Calculated properties

Calculations on cubic ordered Hf0.25Ti0.75Ru in Im-3m, #229 with r2SCAN meta-GGA yield a total magnetic moment per atom of 0.00 μ_B/atom.
With r2SCAN meta-GGA, we obtain for trigonal TiRh2Ga2 in P-3m1, #164 a total magnetic moment per atom of 0.00 μ_B/atom.
Calculations on cubic Pd2ZnAl in Fm-3m, #225 with r2SCAN meta-GGA yield a total magnetic moment per atom of 0.00 μ_B/atom.
With r²SCAN+U+rVV10, we obtain for Cu6SnO8 in Fm-3m a total magnetic moment per atom of 0.00 μ_B/atom.
With r2SCAN meta-GGA, we obtain for gamma-brass Ag9In4 a total magnetic moment per atom of 0.00 μ_B/atom.
With r2SCAN meta-GGA, we obtain for cubic ThGe in Fm-3m, #225 a total magnetic moment per atom of 0.00 μ_B/atom.
Calculations on tetragonal Ru2ZrAl in P4/mmm, #123 with r2SCAN meta-GGA yield a total magnetic moment per atom of 0.00 μ_B/atom.
With r2SCAN meta-GGA, we obtain for trigonal Sr11Ta3O18 in P321, #150 a total magnetic moment per atom of 0.00 μ_B/atom.
With r²SCAN+rVV10, we obtain for rhombohedral BaCO3 in R-3c, #167 a total magnetic moment per atom of 0.00 μ_B/atom.
Calculations on tetragonal Cs3Li2SiSe2 in P-42m, #111 with r²SCAN+rVV10 yield a total magnetic moment per atom of 0.00 μ_B/atom.
With HSE06 hybrid DFT, we obtain for Sr4Ga6O12(O2) in R3 a total magnetic moment per atom of 0.00 μ_B/atom.
Calculations on BeAl2GeN4 in I-42m with r2SCAN meta-GGA yield a total magnetic moment per atom of 0.00 μ_B/atom.
Calculations on tetragonal GeS2 in I-42d, #122 with HSE06 hybrid DFT yield a total magnetic moment per atom of 0.00 μ_B/atom.
Calculations on orthorhombic BaAgB3O6 in C2221, #20 with DFT (PBEsol) yield a total magnetic moment per atom of 0.00 μ_B/atom.
Calculations on tetragonal K2ZnSiSe4 in I-42m, #121 with r2SCAN meta-GGA yield a total magnetic moment per atom of 0.00 μ_B/atom.
Calculations on tetragonal CsNi2Si2 in I4/mmm, #139 with r2SCAN meta-GGA yield a total magnetic moment per atom of 0.00 μ_B/atom.
With r2SCAN meta-GGA, we obtain for tetragonal Ca5Mg4Ge4 in I4/m, #87 a total magnetic moment per atom of 0.00 μ_B/atom.
Calculations on trigonal Si36B2C33O in P31m, #157 with r2SCAN meta-GGA yield a total magnetic moment per atom of 0.00 μ_B/atom.
Calculations on trigonal CeGeAsO6 in P312, #149 with r2SCAN meta-GGA (remark: the magnetic order is undecided) yield a total magnetic moment per atom of 0.11 μ_B/atom.
Calculations on defect chalcopyrite HgIn2Te4 with r²SCAN+rVV10 yield a total magnetic moment per atom of 0.00 μ_B/atom.
With r2SCAN meta-GGA, we obtain for monoclinic La2ThScNi4 in P21/m, #11 a total magnetic moment per atom of 0.00 μ_B/atom.
Calculations on tetragonal ordered Hg0.4Cd0.6S in I-4m2, #119 with r²SCAN+rVV10 yield a total magnetic moment per atom of 0.00 μ_B/atom.
With BEEF-vdW, we obtain for tetragonal Nb3NiIr4 in I4/mmm, #139 a total magnetic moment per atom of 0.00 μ_B/atom.
With r2SCAN meta-GGA, we obtain for tetragonal ordered Ba0.25Ca0.75CuN in P-42m, #111 a total magnetic moment per atom of 0.00 μ_B/atom.